Computed values

r2SCAN run on Al2BC in R-3m finished: ΔHf = 0.2 eV atom⁻¹
PBEsol run on La4YAcIn2 in I4/mmm finished: net magnetic moment μ = 0.0 μ_B/atom
HSE06 run on Tl2BaSrF6 in P4mm, tetragonal finished: ΔHf = -3.1 eV atom⁻¹
r2SCAN+rVV10 run on MgNbC2O5 in P-1, triclinic finished: ΔHf = -2.0 eV atom⁻¹
PBEsol run on Ba5O4(O2) in Cm finished: optical dielectric constant = 4.25, frequency of the lowest-lying optic mode at the zone centre = 61 1/cm, highest zone-centre vibrational frequency including the LO shift = 921 1/cm, average frequency of the IR-active modes = 118 1/cm
r2SCAN run on Nb3Pd in Pm-3n finished: net magnetic moment μ = 0.0 μ_B/atom
r2SCAN run on alpha-silver gallium oxide, temperature: 300, doping: 20 finished: n-type Nv*K* at room temperature and a carrier density of 10²⁰ cm⁻³ = 1.0, n-type power factor anisotropy at room temperature (best-axis peak over worst-axis value at the same doping) = 2.0, p-type Nv*K* at room temperature and a carrier density of 10²⁰ cm⁻³ = 11.1, thermoelectric power factor (PF) anisotropy ratio, best/worst axis, with hole doping optimised for the best axis (T = 300 K) = 1.2
HSE06 run on Ga4P3SCl in Pca2_1, orthorhombic finished: theoretical Eg^dir = 2.76 eV
r2SCAN run on A15 Ti3Ir finished: largest local moment = 0.34 μ_B, μ_0M_s = 0.07 T, modulus of the electron spin polarization P(EF) = 1 %, energy advantage of parallel spin alignment over the best alternative arrangement = -4 meV per magnetic atom
HSE06 run on In3AsTe3 in Amm2, orthorhombic finished: theoretical Eg^dir = 0.20 eV, theoretical density = 5.58 g cm⁻³
r2SCAN run on Tl5TaO5 in Cmc21 finished: theoretical density = 9.53 g cm⁻³, E_compound − E_competing phases = -20 meV atom⁻¹, cohesive energy Ec = 4.47 eV atom⁻¹
r2SCAN run on cadmium selenate (CdSeO4) in Pmn2_1, orthorhombic finished: theoretical density = 5.23 g cm⁻³, E_compound − E_competing phases = 8 meV atom⁻¹, cohesive energy Ec = 3.48 eV atom⁻¹
r2SCAN, from the optical spectrum run on Ca3Ga2Si4 in P-62m, hexagonal finished: ωp,intra = 4.12 eV
r2SCAN+rVV10 run on LiY3SiSe6S in P6_3, hexagonal (remark: without LO-TO splitting) finished: maximum zone-center phonon frequency (no LO-TO splitting) = 519 1/cm
r2SCAN+rVV10 run on CdSn2Br6 in R-3m, rhombohedral finished: average volume per atom = 32 A^3/atom
PBEsol run on Th3InN in Pm-3m finished: ρph(300 K) along the most conductive axis = 23.64 μΩ cm, ρ_max/ρ_min over crystal directions = 1.00, phonon contribution to the electrical resistivity at 77 K (Ziman formula) = 4.64 μΩ cm, temperature coefficient of resistivity (TCR) due to electron-phonon scattering at room temperature = 0.36 % per K, electron mean free time in the Drude model at room temperature = 9.2 fs, ħω_p (PBEsol) = 4.75 eV
r2SCAN+rVV10 run on BaHg in Pm-3m, cubic finished: energy width ΔE of the transparent range above the lowest plasmon resonance = 0.00 eV, spectral width of the hyperbolic region = 0.00 eV, C* = 6, L* colour parameter = 83, colour coordinate a* = 0.00, CIE b* = -6
r2SCAN run on LiBeBO3 in P-1, triclinic finished: ΔHf = -2.7 eV atom⁻¹
r2SCAN run on K2NaCu3As2 in R3m, rhombohedral finished: ΔHf = -0.4 eV atom⁻¹
r2SCAN run on Y2AlH2 in I4/mmm, tetragonal finished: average volume per atom = 17 A^3/atom
r2SCAN run on lithium tetrafluoroaluminate (LiAlF4) in Cmc2_1, orthorhombic finished: average volume per atom = 11 A^3/atom
r2SCAN run on PaO(IO4) in P2_12_12_1, orthorhombic finished: theoretical density = 7.52 g cm⁻³, E_compound − E_competing phases = 22 meV atom⁻¹, cohesive energy Ec = 5.14 eV atom⁻¹
r2SCAN+rVV10 run on LaTiTaO6 in Cm, monoclinic finished: average volume per atom = 14 A^3/atom
PBE run on ScCrB4 in Cmmm finished: average volume per atom = 9 A^3/atom